Computed values

[r²SCAN+rVV10//rev-vdW-DF2] reaction Si3H8* → SiH3SiH2SiH2* + H* on Si-terminated IrSi(011) (axes b < a < c) precovered with 2.5 CH2CHCH2 per nm², periodic surface cell of 1.57 square nanometres (remark: the same calculation in rev-vdW-DF2 missed its lab check on clean surfaces' barriers; the layer rearranges into a higher form than its reference, and a lower one may exist; an adsorbate has partly split; an adsorbed state may be short-lived; the saddle has no imaginary mode on a rigid slab; the saddle is mainly another motion than the bond's breaking): reverse reaction barrier with respect to separately adsorbed products = 2.46 eV
[HISS] an O vacancy near the interface of amorphous HfO2 on monolayer WSe2, 4.6 Å into the amorphous HfO2 from interface 1, at a site bonded to 4 Hf, Fermi level at the VBM of monolayer WSe2, against O2 molecules (remark: one site in one model; a lower structure may be missing; not checked against measurements): E^f (q = +2) = 2.77 eV
[RPBE//rev-vdW-DF2] NH2NH adsorbate on Ir(211) precovered with ethylcyclopentadienyl at an areal density of 1.6 nm⁻², periodic surface cell of 1.82 square nanometres (remark: the same calculation in rev-vdW-DF2 missed its lab check on clean surfaces): reaction energy of formation from gaseous NH3 and gaseous H2 = 1.22 eV
[RPBE] a 2-atom Pd cluster on bare RuAl(110), lowest form found, unreacted with the surface (remark: the same calculation in r2SCAN+rVV10 missed its lab check; this method wrongly makes the bulk metal magnetic): energy per metal atom referenced to the bulk phase of the metal = -0.17 eV
[r²SCAN molecular dynamics] monoclinic HfO2(-111), starting from the bare surface, with 2 F put in place of O at 1.5 per nm², recoil ejection of HfF from the surface, one trajectory at a recoil energy of 25.41 eV, collective outward-normal kick to HfF including bridging ligands, 6 Hf-O and 1 F-Hf surface bonds, Hf 1.93 Å below the highest atom, 1.31 nm² cell, 0 K: ΔPE at 90.25 fs = 10.42 eV, ΔPE at 108.13 fs = 12.49 eV, ΔPE at 130.89 fs = 14.69 eV, ΔPE at 155.18 fs = 15.36 eV, ΔPE at 177.11 fs = 17.59 eV, ΔPE at 205.31 fs = 17.53 eV
[PBEsol (partly with r²SCAN force constants) + T-matrix and Boltzmann transport] monoclinic ZrO2, zirconium-site germanium (Ge_Zr), uncharged defects, concentration 1×10^20 cm^-3 (remark: the same calculation in r2SCAN missed its lab check; the host's anharmonic force constants fit less well than usual): avg. phonon-defect scattering rate (ΔIFC only, f = 1.5 THz) = 1.0 ns⁻¹, avg. phonon-defect scattering rate (ΔIFC only, f = 2 THz) = 3.3 ns⁻¹, avg. phonon-defect scattering rate (ΔIFC only, f = 3 THz) = 38 ns⁻¹, avg. phonon-defect scattering rate (ΔIFC only, f = 4 THz) = 79 ns⁻¹, avg. phonon-defect scattering rate (ΔIFC only, f = 6 THz) = 73 ns⁻¹, avg. phonon-defect scattering rate (ΔIFC only, f = 8 THz) = 110 ns⁻¹
[rev-vdW-DF2] RuCl4 adsorbed on Ru(0001) precovered with 4.9 C2H5 per nm², 1.02 nm² cell (remark: the layer rearranges into a higher form than its reference, and a lower one may exist; the layer has a lower arrangement that the search missed; the search may have missed a lower arrangement of the layer): total net Bader charge summed over the adsorbate atoms = -1.14 e, ΔΦ (after minus before adsorption) = 0.88 eV, highest-frequency harmonic mode of the adsorbate = 344 cm^-1
[r²SCAN on HSE06 geometries] 4H-SiC (P63mc, No. 186), boron–chlorine complex (B_Si–Cl_C), 4H polytype, charge +1, spin 1/2, on the hexagonal site of C and the quasi-cubic site of Si, about C1 symmetry, nucleus: Si with 3 C at 1.83 Å, 1 Cl at 2.48 Å and 3 Si at 2.64 Å, with the most spin (remark: the isotropic part lacks core polarization): ²⁹Si isotropic hyperfine coupling constant = -122 MHz, silicon-29 dipolar hyperfine coupling constant (A∥ − A_iso)/2 = -45.3 MHz
[LAK on r²SCAN geometries] amorphous Ga2O3, O atom (bonded to 3 Ga; 2.73 Å from the defect) at an O vacancy (charge 0; the missing O was bonded to 3 Ga; nearest metals Ga at 1.6 Å, Ga at 1.6 Å, Ga at 2.7 Å, Ga at 3.1 Å and Ga at 3.6 Å) (remark: such values missed their lab check; a learned potential made the glass): ¹⁷O QCC (C_Q) = 5.85 MHz
[r²SCAN+rVV10] tetragonal P4mm PbTiO3(001) ferroelectric capacitor with Cu(001) electrodes under short-circuit boundary conditions, 16-cation-plane film, TiO2-terminated at the bottom and PbO-terminated at the top, Cu (fcc) strained to the film in-plane lattice, sharp interfaces, single domain, polarization up toward the top electrode, plane numbering starting at the interface the polarization points away from (remark: not checked against measurements; the electrode is strained by up to 8.7%): out-of-plane polar cation–anion displacement δz in cation plane 1 = 0.33 Å, out-of-plane polar cation–anion displacement δz in cation plane 2 = 0.37 Å, out-of-plane polar cation–anion displacement δz in cation plane 3 = 0.31 Å, out-of-plane polar cation–anion displacement δz in cation plane 4 = 0.41 Å, out-of-plane polar cation–anion displacement δz in cation plane 5 = 0.31 Å, out-of-plane polar cation–anion displacement δz in cation plane 6 = 0.41 Å
[RPBE on rescaled r²SCAN geometries] tetragonal TaAs (I41md, No. 109), unsupported (001) film with a thickness of 4.1 nm, made, asymmetric slab of 28 atomic layers, Ta-terminated top surface, T = 300 K, transport along the lower-conductivity in-plane <100> direction (remark: not checked against measurements; the relaxation wasn't fully converged): G_ball/W (ΔEF = -0.2 eV) = 13.8 G₀/nm, G_ball/W (ΔEF = -0.1 eV) = 11.4 G₀/nm, G_ball/W (ΔEF = +0.1 eV) = 5.64 G₀/nm, G_ball/W (ΔEF = +0.2 eV) = 6.00 G₀/nm
[r²SCAN ΔSCF on r²SCAN+rVV10 geometries] hydroxylated α-Al2O3(0001) (15.3 bridging OH/nm²), C atom (in a molecule with no bond to the surface; bonded to 2 H, O and C; one of 3 alike) of intact adsorbed (3-aminopropyl)triethoxysilane, coverage = 0.73/nm2 (remark: not checked against measurements): core-level C 1s binding-energy shift (relative to C bonded to 2 H, O and C in gaseous APTES) = -0.49 eV, initial-state part of the C 1s shift (relative to C bonded to 2 H, O and C in gaseous APTES) = 0.35 eV, final-state (screening) part of the C 1s shift (relative to C bonded to 2 H, O and C in gaseous APTES) = -0.84 eV
[r2SCAN meta-GGA] hexagonal Ti2AlN (P63/mmc, No. 194), aluminum-site germanium (Ge_Al) (remark: not checked against measurements): solution energy of Ge relative to bulk Ge and bulk Al = -0.14 eV
[PBEsol on rescaled r²SCAN geometries] trigonal Cu2Al3 (P-3m1, No. 164), unsupported (11-20) film with a thickness of 0.61 nm, made, 3-layer slab (remark: this method missed its lab check on elements' work functions): electron work function = 4.60 eV
[harmonic transition-state theory on RPBE//rev-vdW-DF2] decomposition of CH3CH(CH)O* into CH3CHCH* and O* over Si/Ti-terminated TiSi2(131) in the C54 phase (lattice constants ordered a < b < c): lg(k_fwd/s⁻¹) at 200 °C = 6.2, lg(k_fwd/s⁻¹) at 300 °C = 7.4, lg(k_fwd/s⁻¹) at 400 °C = 8.3, log10 of the backward rate constant in site⁻¹ s⁻¹ at 300 °C and unit coverages = -2.6
[r²SCAN+rVV10//rev-vdW-DF2] Co(CH2CHCH2)(CO)2* fragmentation step giving Co(CO)2* + CH2CHCH2* on a CoSi2(110) slab with an Co/Si mixed termination (remark: the same calculation in rev-vdW-DF2 missed its lab check; the barrier may be too low, as DFT didn't follow the whole path): activation energy (Ea) relative to the adsorbed reactant state = 0.75 eV